{"compound": "hydroxylated monoclinic ZrO2(-111), with 4.5 bridging OH per nm²", "system": "surface Zr atom (bonded to 6 O, and to Cl of the adsorbate; 1.5 Å below the adsorbate-free surface's top heavy atom; one of 2 alike) beside intact adsorbed AlCl3, coverage 0.75 per nm²", "method": "r²SCAN on r²SCAN+rVV10 geometries", "remark": "a bond of the surface opens", "Bader charge on Zr in the ground state [e]": 2.64, "atoms-in-molecules (AIM) charge on Zr with the core vacancy present and its charge counted [e]": 2.68, "difference between the highest and lowest initial-state Zr 3d5/2 shifts of like atoms [eV]": 0.22}